DFT results

[EAM (force field)] TiPd3Au2 [Cmmm, no. 65]: GH = 34.10 GPa, Hill-averaged Young's modulus = 95.34 GPa, Hill-averaged Poisson ratio = 0.398, polycrystalline longitudinal sound velocity = 3.929 km/s, speed of sound (shear waves, polycrystal) = 1.617 km/s, Debye temperature ΘD from the average sound velocity = 215.6 K
[SevenNet-l3i5 (machine-learned potential)] TiNiAl3 [P3m1]: atomic volume = 16.0 Å^3/atom
[OFR2] MnNi6Zn [P-6m2], -1.2% uniaxial strain along [1-100]: average DOS within approximately ±0.2 eV of the Fermi level = 0.848 states/eV per atom, spin polarization near EF = -44.27 %, maximum spin magnetic moment on a single atom = 3.366 μ_B
[HSE06 hybrid DFT] Ca2TiO4 [I4/mmm]: cell length a = 3.816 Å, cell length c = 11.90 Å, D_calc = 3.682 g cm⁻³, avg. NN distance rNN = 2.019 Å